Computed values

Dy3Mg8 (R-3m, no. 166) by r2SCAN+rVV10 (remark: 4f moments left out) → magnetic moment 0.0 μB per atom
Ca2HfO4 (Pbca, no. 61) by AMSET (on r2SCAN's bands) → electron mobility in the photodiode 25.0 cm²/(V s), mobility μp of holes in the photodiode material 2.5 cm²/(V s)
TbCo4Ga (Cmmm, no. 65), double counting: fixed, bands: r2scan, kelvin: 600, wavelength: 5000 by r2SCAN+DMFT at 600 K with a fixed double counting, paramagnetic, from the conductivity under 0.5 eV → plasma energy from the DMFT conductivity integrated up to 0.5 eV 4.59 eV
BiSb3F20 (C2, no. 5) by DFT-HSE06 → HSE06 Fermi surface complexity factor for electrons 0.7, HSE06 conduction-band effective mass in the light-mass direction 2.18 m₀, me* (HSE06, heaviest direction) 3.51 m₀, smallest HSE06-calculated vertical energy difference between the electron band and the next band near the CB edge 2.22 eV, assured Nv*K* for electrons (HSE06) 0.7, assured conduction-band density of states effective mass at the HSE06 level 2.25 m₀
MgTi2N3 (P-3m1) by DFT-r2SCAN → incompressibility 240 GPa
ordered Hf0.375Zr0.625N (P-6m2, no. 187) by DFT-r2SCAN → cell volume per atom 12 Å^3/atom
LaB2C2 (P4/mbm, no. 127), (101) slab by DFT-PBEsol → surface energy γ 1.8 J m⁻²
BeSnP2 (I-42d) by HSE06 with spin-orbit coupling → conduction-band density of states mass md* on the n-type side 0.82 m₀, computed minimum direct gap minus fundamental gap 0.11 eV
Sr3ScCrO6 (R-3c, no. 167) by r2SCAN+U → mean free path at which the normalized cumulative κph reaches 0.5 at 300 K in r²SCAN+U BTE calculations 19.8 nm, relative weight of four-phonon processes in the scattering of heat-conducting phonons at 300 K (r2SCAN+U Boltzmann transport) 6.2 %
Ba2InO (Cmcm) by rev-vdW-DF2 → cell volume per atom 29 Å^3/atom
Ga2SiS (I-42d, no. 122) by derived from AMSET without the carriers' screening of phonons (r2SCAN's bands fitted to HSE06's, with spin-orbit coupling), and from the phonons' Boltzmann equation (r2SCAN) → dimensionless figure of merit at 600 K, optimized over hole concentration, with the phonon thermal conductivity scaled from 300 K 0.406
BaPtIn3 (I4mm, no. 107) by DFT-r2SCAN → formation energy -0.7 eV/atom
Nb4NiGe (P4/mcc, no. 124) by DFT-r2SCAN → shear modulus 106 GPa, Young's modulus 269 GPa
LiY6Ni2 (Immm, no. 71), (100) slab by DFT-r2SCAN → surface energy γ 1.0 J m⁻²
ZnPt3O6 (Cmmm, no. 65) by r2SCAN+U → κL along a at 300 K (BTE, r2SCAN+U) 22.21 W m-1 K-1, κ_lat,b (300 K, BTE, r²SCAN+U) 16.47 W m-1 K-1, c-axis lattice thermal conductivity at 300 K from the Boltzmann transport equation with r2SCAN+U 27.72 W m-1 K-1, largest eigenvalue of κ_lat (r2SCAN+U, phonon BTE, T = 300 K) 27.72 W m-1 K-1, mean free path at which the normalized cumulative κph reaches 0.5 at 300 K in r²SCAN+U BTE calculations 119.5 nm, orientation-averaged κph at 300 K with all elements monoisotopic (Boltzmann transport, r2SCAN with a Hubbard U correction) 22.48 W m-1 K-1
ordered Mg0.8Zn0.2Se (P2_1, no. 4), (100) slab by DFT-r2SCAN → surface energy γ 0.5 J m⁻²
double perovskite strontium copper tellurate by r2SCAN+U → volumetric mass density 6.11 g/cm^3, energy above the convex hull of competing phases -12 meV per atom
Gd3CuO6 (Cmmm, no. 65) by r2SCAN+U → incompressibility 150 GPa
In3TeSe3 (C2/m) by r2SCAN+rVV10 → shear modulus 17 GPa, Young's modulus 45 GPa
K4BeP2 (R-3m, no. 166) by DFT-HSE06 → highest principal lattice thermal conductivity at 300 K from the Peierls–Boltzmann equation with the HSE06 hybrid functional 1.32 W m-1 K-1
CaHf3O (Cmcm, no. 63) by DFT-r2SCAN → formation energy -0.8 eV/atom
Cd2Ge2AsP3 (C2), temperature: 300 by Boltzmann equation in PET-MAD, on a structure that the potential relaxed and DFT didn't → coherence fraction κC/κL at 300 K (MLIP, BTE) 0.54 %, fractional four-phonon scattering rate Γ4/Γ_tot of heat-carrying phonons at 300 K from the Boltzmann transport equation (BTE) using an ML interatomic potential 12.2 %, phonon mean free path at which the normalized cumulative κL reaches 0.5 (BTE with an MLFF, T = 300 K) 244.1 nm, MLIP lattice thermal conductivity in the a direction at 300 K from the phonon BTE 9.75 W m-1 K-1, κph,b (300 K, MLIP + BTE) 9.48 W m-1 K-1, lattice thermal conductivity along [001] at 300 K obtained by solving the BTE with MLIP force constants 10.15 W m-1 K-1
Rh2Si (Pnma, no. 62) by r2SCAN+rVV10 → formation energy -0.8 eV/atom
HfSBr (R3m, no. 160) by DFT (LDA) → incompressibility 45 GPa